Computed values

| crystal | space group | method | m*_DOS,e [m_e] | density of states effective mass of holes mdh [m_e] |
|---|---|---|---|---|
| In4GaN5 | P21 | r²SCAN, without spin-orbit coupling, at 300 K | 0.04 | 2.49 |